DFT results

At the MACE-MPA-0 (machine-learned potential) level, Pb2Zn2SSe3 [R3m, no. 160] shows a cell volume per atom of 29.3 A^3/atom.
According to HSE, YCu2GeSi [I4mm] has a cell volume per atom of 16.3 A^3/atom.
According to HSE12s, Pb3Ge5 [Pmm2] has a cell volume per atom of 29.2 A^3/atom.
According to rSCAN, RuGe [Pm-3m, no. 221] has a cell volume per atom of 13.6 A^3/atom.
According to SevenNet-l3i5 (machine-learned potential), CaPdAlSi2 [I-4m2] has a cell volume per atom of 17.8 A^3/atom.
At the GFN1-xTB (tight binding) level, InGa4PAs4 [R3m, no. 160] (-0.75% biaxial strain in the (0001) plane) shows a cell volume per atom of 23.7 A^3/atom.
According to HSE, La2CaTiO6 [R-3, no. 148] has a cell volume per atom of 13.6 A^3/atom.
According to GGA-PBEsol, NbRu2Fe [I4/mmm, no. 139] has a cell volume per atom of 14.2 A^3/atom.
According to HSE, Ti3WO8 [Immm, no. 71] has a cell volume per atom of 10.6 A^3/atom.
According to PET-OMat-S (machine-learned potential), NbW [Fd-3m, no. 227] has a cell volume per atom of 17.1 A^3/atom.
According to LDA, Al2B4N3P3 [C222, no. 21] has a cell volume per atom of 9.9 A^3/atom.
According to LDA, SnGe3S2Se2 [R3m] (at 6 GPa) has a cell volume per atom of 19.4 A^3/atom.
According to HSE, MgZrCo [Cmcm, no. 63] (at 9 GPa) has a cell volume per atom of 16.6 A^3/atom.
At the PET-MAD-S 1.6 (machine-learned potential) level, Cd4HgSSe4 [R3m, no. 160] (+1.6% biaxial strain in the (0001) plane) shows a cell volume per atom of 28.8 A^3/atom.
At the r2SCAN+D3(BJ)-ATM level, Cu2ZnI4 [I-42m, no. 121] shows a cell volume per atom of 30.6 A^3/atom.
At the rMS-RPBEl level, Sc4Au3In [R-3m, no. 166] shows a cell volume per atom of 20.3 A^3/atom.
At the PET-OMat-S (machine-learned potential) level, Au4Sn3 [I4/mmm, no. 139] shows a cell volume per atom of 22.3 A^3/atom.
At the r²SCAN level, In4N2PAs [Pmm2, no. 25] shows a cell volume per atom of 20.8 A^3/atom.
According to OFR2, BaAgC2 [P4/mmm] has a cell volume per atom of 18.8 A^3/atom.
According to PET-OMat-S (machine-learned potential), YGe [P21/m] has a cell volume per atom of 23.0 A^3/atom.
At the HSEsol level, Pd4AuSn [C2/m, no. 12] shows a cell volume per atom of 15.6 A^3/atom.
At the r²SCAN level, HfZr2SiO8 [I-42m] shows a cell volume per atom of 10.7 A^3/atom.
According to MACE-MPA-0 (machine-learned potential), BaCaCu2AsP [C2/m, no. 12] has a cell volume per atom of 21.9 A^3/atom.
According to GGA-PBEsol, In2Si [C2/m, no. 12] has a cell volume per atom of 22.5 A^3/atom.